| Formula | Symmetry | Case | Method | Result |
|---|---|---|---|---|
| Cd3SnSeTe3 | Amm2 | - | PBEsol | average volume per atom 32 Å³ per atom |
| Pb6S2SeTe3 | C2/m | - | PBEsol | average volume per atom 30 Å³ per atom |
| chromium germanide Cr7Ge | Pm-3 | - | r2SCAN | average volume per atom 12 Å³ per atom |
| bismuth nickel fluoride BiNi2F9 | P321 | - | r2SCAN | total magnetic moment per atom 0.2 Bohr magnetons per atom |
| Al2In3P3Sb2 | Imm2 | - | MACE-MPA-0 (machine-learned potential) | average volume per atom 27 Å³ per atom |
| Ge6SnSe8 | R-3 | - | B3LYP | calculated Eg^dir 1.350 eV |
| Mn2Al3Ga3 | C222 | +2.4% biaxial strain in the (001) plane | PBEsol | calculated band gap Eg 0.0 eV |
| orthorhombic BaSi2 | - | -1.5% biaxial strain in the (010) plane | PBEsol | harmonic average of the effective mass of holes over crystal directions 0.444 m_e; energy relative to the unstrained structure 2.695 meV atom⁻¹; average in-plane stress (tensile positive) -1.050 GPa |
| Nb7Ru | Im-3m | +1.5% uniaxial strain along [001] | HISS | calculated band gap Eg 0.0 eV |
| lead tin niobium oxide Pb2SnNb3O9 | Cmmm | +1.12% shear strain between [100] and [001] | r2SCAN | average nearest-neighbor distance 2.189 angstrom; shortest Sn–neighbor distance in the first coordination shell 2.845 angstrom; largest Sn–ligand distance in the first coordination shell 2.878 angstrom |
| GeH4 | I-43m | - | PET-OMAD-S+D3(BJ) (machine-learned potential) | average volume per atom 13 Å³ per atom |
| CaPt2AlSn intermetallic | P4/nmm | +1% uniaxial strain along [110] | CHGNet 0.3.0 (machine-learned potential) | energy relative to the unstrained structure 0.092 meV atom⁻¹; axial stress under uniaxial loading (tensile positive) 0.112 GPa |
| Ru3Ge | Pm-3m | - | HISS | calculated band gap Eg 0.0 eV |
| zinc scandium oxide ZnSc2O | R-3m | - | LDA | formation enthalpy -1.8 eV per atom |
| Ni2Co7 intermetallic | Immm | +2% biaxial strain in the (100) plane | SevenNet-0 (machine-learned potential) | energy relative to the unstrained structure 7.603 meV atom⁻¹; average in-plane stress (tensile positive) 5.669 GPa |
| GeSb2S4 | I-4m2 | - | r2SCAN | average volume per atom 23 Å³ per atom |